First-principles data

bare (0001)-oriented ruthenium surface, I atom (bonded to 3 Ru of the surface) of reacted TiI4 (split into I3Ti (on Ru) and I (on Ru)), adsorbed at a surface density of 0.99 × 10¹⁴ per cm² by RPBE ΔSCF on r2SCAN+rVV10 geometries (remark: not checked against measurements; other products may be lower) => core-level I 3d5/2 binding-energy shift (relative to I bonded to Ti in gaseous titanium tetraiodide, after adding the adsorbate-free surface's work function) -1.14 eV